Simulation summary

With rev-vdW-DF2//r2SCAN+rVV10, we obtain for benzotriazole adsorbed on Si(100)-(2×1), with one OH and one H on each dimer, and every OH on the same side of the row (coverage 0.85 per nm², intact) (remark: not checked against measurements) an adsorption energy, defined as E(adsorbate/surface) − E(surface) − E(free adsorbate) of -0.90 eV.

Calculations on acetylacetone (enol) adsorbed on fluorinated monoclinic HfO2(-111), with 18.3 F per nm² (undissociated, 0.76 molecules/nm²) with rev-vdW-DF2//r2SCAN+rVV10 (remark: not checked against measurements; the surface is metastable, as it has a lower form; a bond of the surface opens) yield an adsorption energy, defined as E(adsorbate/surface) − E(surface) − E(free adsorbate) of -1.42 eV.

With r2SCAN+rVV10, we obtain for MoOCl₄ adsorbed on dehydrated a-SiO₂ with strained, exposed Si sites and a free OH density of 1.4 nm⁻² (undissociated, 0.69 molecules/nm²) (remark: this method missed its lab check; one small patch, and a learned potential made the glass; the surface is metastable, as it has a lower form; at best metastable, as a reacted form is lower in r2SCAN+rVV10) an adsorption energy, defined as E(adsorbate/surface) − E(surface) − E(free adsorbate) of -0.88 eV.

Calculations on MoCl₅/anatase-TiO₂(101), clean surface (undissociated, 0.86 molecules/nm²) with r2SCAN+rVV10 (remark: not checked against measurements) yield an adsorption energy, defined as E(adsorbate/surface) − E(surface) − E(free adsorbate) of -2.10 eV.

With r2SCAN+rVV10, we obtain for adsorbed CF₂ on an isolated S-deficient MoS₂ monolayer, one out of every 16 upper-face S atoms being absent (undissociated, 0.72 molecules/nm²) (remark: not checked against measurements) an adsorption energy, defined as E(adsorbate/surface) − E(surface) − E(free adsorbate) of -1.79 eV.

With r2SCAN+rVV10//rev-vdW-DF2, we obtain for Co(0001) with adsorbed CHCCHO (remark: the same calculation in rev-vdW-DF2 missed its lab check) an energy of adsorption (negative = exothermic) of -3.74 eV and a formation energy relative to CH₄(g), H₂O(g) and H₂(g) of 3.91 eV.

Calculations on NH₃ on TiN(111) terminated by a complete O layer in the following N positions, with H on one third of the O (undissociated, 1.08 molecules/nm²) with rev-vdW-DF2 (remark: not checked against measurements; an idealized termination) yield an adsorption energy, defined as E(adsorbate/surface) − E(surface) − E(free adsorbate) of -0.69 eV.

Calculations on Mo(110) with adsorbed AlF with r2SCAN+rVV10//rev-vdW-DF2 (remark: the same calculation in rev-vdW-DF2 missed its lab check) yield an energy of adsorption (negative = exothermic) of -3.03 eV and a reaction energy of formation from solid aluminum, gaseous HF and gaseous H₂ of -2.57 eV.

Calculations on HCl on NH-terminated θ-TaN(0001), a complete NH layer occupying the next N sites (undissociated, 1.12 molecules/nm²) with vdW-DF2 (remark: not checked against measurements; an idealized termination; at best metastable, as a reacted form is lower in r2SCAN+rVV10) yield an adsorption energy, defined as E(adsorbate/surface) − E(surface) − E(free adsorbate) of -0.27 eV.

With optB88-vdW//rev-vdW-DF2, we obtain for atomic Cl adsorbed on Si-terminated tetragonal MoSi2(112) precovered with 3.2 CH per nm² (lateral cell area: 1.24 nm²) (remark: the same calculation in rev-vdW-DF2 missed its lab check on clean surfaces) an energy of adsorption (negative = exothermic) of -4.00 eV and an adsorption energy relative to that on the clean surface (positive = destabilized) of -0.23 eV.

Calculations on H₂S on alpha-Al₂O₃(0001) bearing 5.1 singly coordinated OH and 5.1 bridging OH per nm² (undissociated, 0.73 molecules/nm²) with rev-vdW-DF2//r2SCAN+rVV10 (remark: not checked against measurements) yield an adsorption energy, defined as E(adsorbate/surface) − E(surface) − E(free adsorbate) of -0.43 eV.

Calculations on SiMe3(NMe2) adsorbed on fluorinated wurtzite ZnO(10-10), with 11.9 F per nm² (coverage 0.75 per nm², intact) with RPBE-D3//r2SCAN+rVV10 (remark: not checked against measurements; the surface is metastable, as it has a lower form; a bond of the surface opens) yield an adsorption energy, defined as E(adsorbate/surface) − E(surface) − E(free adsorbate) of -1.48 eV.